Relaxed structures from a DFT study of the reaction O-AlMe(OiPr)* + O3 → O-Al(OiPr)(OOOMe)* (oxidant's insertion; following O-H* + AlMe2(OiPr) → O-AlMe(OiPr)* + CH4; the grafted Al is bonded to one O and one OH of the surface) on hydroxylated α-Al2O3(0001), with 15.3 bridging OH per nm²

They can include metastable forms and reference structures, such as a clean host or a free molecule. Learned potentials proposed many of the starting structures, and made any amorphous part.

A slab (Al50C4H30O85), relaxed in r2SCAN+rVV10 with the first 35 atoms held:
169
Lattice="12.5758 0 0 -6.2879 10.891 0 0 0 25" pbc="T T F"
Al 0.001 0 6
Al 8.085 1.556 6
Al 3.594 3.112 6
Al -0.897 4.668 6
Al 7.187 6.224 6
Al 2.696 7.78 6
Al -1.796 9.335 6
O 11.002 0.59 6.137
O 1.299 1.069 6.137
O 3.871 1.453 6.137
O 6.511 2.146 6.137
O 9.383 2.625 6.137
O -0.621 3.009 6.137
O 2.019 3.702 6.137
O 4.892 4.181 6.137
O 7.464 4.565 6.137
O -2.472 5.258 6.137
O 0.401 5.737 6.137
O 2.972 6.121 6.137
O 5.612 6.814 6.137
O -4.091 7.293 6.137
O -1.519 7.677 6.137
O 1.121 8.369 6.137
O 3.994 8.848 6.137
O 6.565 9.233 6.137
O -3.37 9.925 6.137
O -0.498 10.404 6.137
O 2.074 10.788 6.137
Al 5.39 1.038 7.002
Al 0.899 2.594 7.002
Al 8.984 4.149 7.002
Al 4.492 5.705 7.002
Al 0.001 7.261 7.002
Al -4.49 8.817 7.002
Al 3.594 10.373 7.002
Al 2.696 0.518 7.279
Al 10.78 2.075 7.281
Al 6.291 3.631 7.281
Al 1.796 5.187 7.278
Al -2.694 6.743 7.281
Al 5.392 8.298 7.282
Al 0.899 9.856 7.281
O 4.278 0.067 8.282
O 6.791 0.562 8.28
O 9.6 0.934 8.279
O -0.214 1.615 8.28
O 2.299 2.11 8.272
O 5.109 2.49 8.279
O 7.869 3.178 8.282
O 10.382 3.669 8.276
O 0.613 4.042 8.274
O 3.375 4.734 8.284
O 5.889 5.227 8.28
O 8.699 5.6 8.279
O -1.117 6.294 8.273
O 1.402 6.789 8.275
O 4.205 7.155 8.284
O 6.971 7.843 8.281
O -3.092 8.339 8.278
O -0.282 8.716 8.282
O 2.477 9.403 8.285
O 4.992 9.892 8.281
O -4.773 10.266 8.278
Al 3.597 3.102 9.143
Al -0.904 4.67 9.149
Al 8.09 1.56 9.153
Al 7.19 6.222 9.154
Al 2.692 7.784 9.153
Al -1.798 9.337 9.154
Al -6.283 10.882 9.154
Al 5.394 1.039 9.616
Al 0.888 2.574 9.6
Al 8.986 4.155 9.619
Al 4.491 5.709 9.609
Al -0.013 7.276 9.605
Al -4.486 8.814 9.616
Al 3.597 10.378 9.615
O 2.206 3.569 10.438
O 0.216 5.64 10.419
O 8.366 0.129 10.463
O 11.192 0.479 10.472
O 1.121 0.958 10.463
O 3.875 1.679 10.467
O 6.695 2.04 10.475
O 9.203 2.525 10.471
O -0.61 3.229 10.462
O 4.697 4.082 10.472
O 7.46 4.79 10.466
O -2.278 5.141 10.464
O 2.951 6.347 10.474
O 5.794 6.705 10.467
O 8.302 7.184 10.472
O -1.525 7.906 10.461
O 1.302 8.254 10.489
O 3.81 8.739 10.467
O 6.569 9.455 10.465
O -3.18 9.814 10.469
O -0.675 10.301 10.472
Al 1.762 5.143 11.267
Al 2.708 0.515 11.393
Al 10.792 2.078 11.401
Al 6.287 3.636 11.397
Al -2.688 6.726 11.405
Al 5.401 8.301 11.393
Al 0.913 9.87 11.388
Al -0.011 0.024 11.726
Al 8.072 1.592 11.727
Al 3.566 3.143 11.718
Al -0.871 4.668 11.736
Al 7.16 6.246 11.724
Al 2.697 7.805 11.735
Al -1.803 9.339 11.723
O -1.31 6.216 12.53
O 6.944 0.455 12.612
O 9.609 1.107 12.576
O -0.404 1.544 12.628
O 2.447 2.015 12.603
O 5.094 2.684 12.584
O 7.658 3.106 12.632
O -2.01 3.547 12.622
O 0.67 4.355 12.605
O 3.12 4.72 12.571
O 6.023 5.121 12.604
H 3.874 5.337 12.617
O 8.683 5.764 12.587
O 4.221 7.311 12.565
O 6.765 7.769 12.629
O -2.945 8.226 12.614
O -0.247 8.878 12.591
O 2.289 9.336 12.617
O 5.143 9.781 12.604
H 3.04 9.953 12.647
O -4.758 10.44 12.571
O -2.206 10.867 12.628
H 4.832 0.593 12.655
H 0.344 2.164 12.67
H 8.4 3.735 12.666
H 0.678 7.202 12.712
H 7.52 8.381 12.652
O 1.548 6.742 12.751
H 7.337 0.184 13.446
H 6.392 4.853 13.448
H 5.507 9.502 13.447
H 9.775 1.381 13.478
H 2.808 1.756 13.454
H 5.261 2.929 13.494
H -1.605 3.298 13.457
H 8.818 6.034 13.495
H -1.127 6.212 13.497
H 4.368 7.517 13.488
H -2.585 7.997 13.473
H -0.128 9.214 13.481
H -4.595 10.688 13.48
Al 1.347 5.284 13.954
O -0.145 5.85 14.774
H 2.929 3.796 15.302
H 3.56 5.421 15.253
C 2.633 4.849 15.381
H -2.382 6.965 15.732
H -0.315 8.392 15.653
C -0.365 6.283 16.091
H 1.269 7.7 16.052
H -2.259 5.251 16.174
C 0.206 7.68 16.302
H 2.291 5.011 16.406
C -1.86 6.247 16.376
H 0.135 5.598 16.794
H 0.084 8.011 17.336
H -2.081 6.508 17.413
